First-principles data

Q: What does PET-OMAD-S (machine-learned potential) give for NbSe [P6_3/mmc]?
A: The modulus of rigidity (Hill average) is 87.23 GPa, the Young's modulus E in the Hill approximation is 221.2 GPa, the stiffness matrix element C11 is 215.0 GPa, the stiffness matrix element C12 is 98.50 GPa, the stiffness matrix element C13 is 140.2 GPa and the stiffness matrix element C33 is 276.9 GPa.

Task: estimate the r2SCAN meta-GGA result for Ga4As3Sb [P-4m2].
Answer: modulus of rigidity (Hill average) 42.82 GPa, Young's modulus E in the Hill approximation 105.8 GPa, stiffness matrix element C11 131.1 GPa, stiffness matrix element C12 21.28 GPa and stiffness matrix element C13 46.51 GPa